Ti_Zn-doped Zn2SnO4 (P4122) at 3.12% Zn-site occupancy, 7.7×10²⁰ cm⁻³, periodic array of neutral dopants, site beside 6 O, at the undoped r2SCAN lattice, no spin-orbit coupling
functional: TASK on r2SCAN geometries
remark: not checked against measurements
Ē_d,maj − EV of the lowest Ti d level in the CB: 3.02 eV
lower edge of the lowest majority-spin Ti d band in the conduction band relative to the VBM: 3.01 eV
E_top(lowest majority-spin Ti d, CB) − E_VBM: 3.03 eV
occupancy of the lowest majority-spin Ti d level in the conduction band: 100 %
localisation on the Ti atom of the lowest majority-spin Ti d band in the conduction band: 87 %

Zn2SnO4 (P4122), with 12.5% of Zn replaced by Ti (3.1 × 10^21 cm^-3), periodic array of neutral dopants, site beside 6 O, at the undoped r2SCAN lattice, no spin-orbit coupling
functional: LAK on r2SCAN geometries
remark: not checked against measurements; dopant states pin the Fermi level, so the carrier count is an estimate; the valence band edge is ill-defined
Ē_d,maj − EV of the lowest Ti d level in the CB: 2.96 eV
lower edge of the lowest majority-spin Ti d band in the conduction band relative to the VBM: 2.75 eV
E_top(lowest majority-spin Ti d, CB) − E_VBM: 3.13 eV
occupancy of the lowest majority-spin Ti d level in the conduction band: 100 %
localisation on the Ti atom of the lowest majority-spin Ti d band in the conduction band: 85 %